* WO3 (P-421m, tetragonal): r²SCAN lattice constant a 7.593 Å, lattice constant c 3.891 Å, density 6.865 g/cm³, mean distance to the nearest neighbour 1.798 Å, shortest distance from W to its first shell of neighbours 1.776 Å, longest distance from W to its first shell of neighbours 2.124 Å [experimental value: WO3 (P21/c): density = 7.16 g/cm³]